Simulation summary

HSE06 hybrid DFT predicts that Zn4CoTi5 (P4/mmm) has a formation energy of -0.12 eV atom⁻¹.
r2SCAN meta-GGA predicts that ordered Ga0.5Al0.5As (C2/m) (on the lattice of GaAlP2) has an avg. NN distance r_NN of 2.372 Å and an average distance from the As site to its 4 nearest neighbors of 2.374 Å.
MACE-MPA-0 (machine-learned potential) predicts that Al4NiRu2 (R-3m) has an elastic constant C44 of 65.74 GPa, a Poisson's ratio (Hill) of 0.307, a longitudinal acoustic velocity (polycrystalline average) of 6.525 km/s, a v_t (polycrystal) of 3.446 km/s and a θ_D^el of 471.6 K.
rVV10 predicts that carbonyl sulphide (R3m) has a theoretical band gap of 4.41 eV.
HSE06 hybrid DFT gives Co4LiGaGe2 (P4/mmm) a density of states N(E) averaged over approximately E_F ± 0.2 eV of 0.197 states/eV per atom.
HSE06 hybrid DFT gives ZnCd2PbSe4 (Cm) an average volume per atom of 29.2 A^3/atom.
LC-ωPBE gives ditantalum pentoxide (Pmmn) a theoretical band gap of 8.99 eV. In experiments on Ta2O5 (phase not stated), the band gap is 4.0 eV.
rMS-RPBEl predicts that CdSiSe (P3m1) (at 1 GPa) has an average volume per atom of 21.1 A^3/atom.
optB88-vdW predicts that AgCuY2Se4 (C2/m) (C2/m order with 100% unlike pairs) has an electron effective mass of 0.55 m0.
WC gives Ti2ZrSr3O9 (Cmmm) (at 6 GPa) an average volume per atom of 12.2 A^3/atom.
WC gives FePt2Co (P4/mmm) a formation energy of -0.13 eV atom⁻¹.
PET-OMAD-S (machine-learned potential) predicts that GaCdPd10As2 (Pmmm) has a lowest ω_opt(Γ) (< 0 if imaginary) of 74.79 1/cm.
r2SCAN meta-GGA gives AlGaP2Te4Se4 (P1) (+0.5% uniaxial strain along [100]) a strain energy E_s of 0.107 meV atom⁻¹ and a tension-positive uniaxial stress of 0.224 GPa.
DFT (PBEsol) predicts that NbMn2Ga (Fm-3m) (spins alternating (111) planes) has an average volume per atom of 12.8 A^3/atom.
DFT-LDA gives a two-dimensional structure of zinc(II) chloride an ionisation energy of 7.83 eV.
TASK gives In2AgPSe2 (I-4m2) a theoretical direct band gap of 0.943 eV.